Calculations on the reaction Al(N(CH3)2)3* → Al(N(CH3)2)2* + N(CH3)2* on Al/Ni-terminated NiAl(110) precovered with 3.0 (EtCp) per nm² (A = 1.64 nm²) with optB88-vdW//rev-vdW-DF2 (remark: the same calculation in rev-vdW-DF2 missed its lab check on clean surfaces' barriers; the layer rearranges into a higher form than its reference, and a lower one may exist; it binds differently on the clean surface) yield a transition-state destabilisation relative to the clean surface, both energies referenced to the gas (positive = less stable) of 3.00 eV. With rev-vdW-DF2, we obtain for the reaction HCOOH* → COOH* + H* on Ru(10-15) precovered with 8.9 CO per nm² (1.35 nm² cell) (remark: this method missed its lab check on clean surfaces' barriers; the barrier may be too high, as the path starts above the reactants' lowest state; the layer rearranges into a higher form than its reference, and a lower one may exist; the search may have missed a lower arrangement of the layer; the clean surface's value is doubtful) a transition-state destabilisation relative to the clean surface, both energies referenced to the gas (positive = less stable) of 0.76 eV. With rev-vdW-DF2, we obtain for Al(CH$_{3}$)$_{2}$Cl* dissociation to Al(CH$_{3}$)$_{2}$* and Cl* on the Al/Rh-terminated RhAl(110) surface at a preadsorbed F coverage of 11.9 nm⁻² (A = 1.01 nm²) (remark: this method missed its lab check on clean surfaces' barriers; the layer has a lower arrangement that the search missed; the surface itself rearranges; may include a further rebuilding of the surface; it binds differently on the clean surface) a transition-state destabilisation relative to the clean surface, both energies referenced to the gas (positive = less stable) of 0.04 eV. With rev-vdW-DF2, we obtain for the reaction (CH3)2NNH2* → CH3N(CH2)NH2* + H* on Mo(110) precovered with 2.9 (CH3)3CN per nm² (1.75 nm² cell) (remark: this method missed its lab check on clean surfaces' barriers; the clean surface's cell may differ in width) a transition-state destabilisation relative to the clean surface, both energies referenced to the gas (positive = less stable) of 1.18 eV.